Computed values

* gaseous CF2Cl, name: chlorodifluoromethyl radical: PBE0-D3(BJ)//ωB97X-D3(BJ) IE_ad 8.54 eV
* gaseous CrBr3, name: chromium tribromide: CCSD(T)//ωB97X-D3(BJ) (remark: not checked against measurements; a large triples correction; a ground state's spin is unsure) IE_ad 9.60 eV
* gaseous PdOBr, name: bromooxopalladium: r2SCAN-D4//ωB97X-D3(BJ) (remark: not checked against measurements; a ground state's spin is unsure) IE_ad 10.13 eV
* gaseous SiCl2I, name: dichloroiodosilyl radical: r2SCAN-D4//ωB97X-D3(BJ) IE_ad 7.71 eV
* gaseous BMe2, name: dimethylboron: ωB97M-V//ωB97X-D3(BJ) IE_ad 5.87 eV
* gaseous Cu(NH2)(acac), name: (acetylacetonato)(amido)copper: PBE0-D3(BJ)//ωB97X-D3(BJ) (remark: not checked against measurements; a ground state's spin is unsure) IE_ad 7.80 eV
* gaseous CHBr3, name: tribromomethane: CCSD(T)//ωB97X-D3(BJ) (remark: not checked against measurements) IE_ad (rearranged cation structure) 10.19 eV, EA_adiab 1.06 eV, vertical detachment energy of the anion 2.69 eV
* gaseous MnO2F, name: fluorodioxomanganese: r2SCAN-D4//ωB97X-D3(BJ) (remark: not checked against measurements; a ground state's spin is unsure) IE_ad (rearranged cation structure) 10.76 eV, E(neutral) − E(anion) with both at the neutral equilibrium geometry 2.38 eV, vertical detachment energy of the anion 3.07 eV
* gaseous GaMeBr2, name: dibromo(methyl)gallium: B2GP-PLYP-D3(BJ)//ωB97X-D3(BJ) (remark: not checked against measurements) IE_ad 9.79 eV, EA_adiab 1.23 eV, vertical detachment energy of the anion 2.37 eV
* gaseous Re(O)Me, name: methyloxorhenium: PBE0-D3(BJ)//ωB97X-D3(BJ) (remark: not checked against measurements; a ground state's spin is unsure) IE_ad 8.21 eV, EA_adiab 1.01 eV, vertical detachment energy of the anion 1.26 eV
* gaseous BBr2, name: boron dibromide: CCSD(T)//ωB97X-D3(BJ) IE_ad 7.12 eV
* gaseous SF4Cl, name: chlorotetrafluorosulfur: ωB97M-V//ωB97X-D3(BJ) IE_ad 9.29 eV, EA_adiab 4.38 eV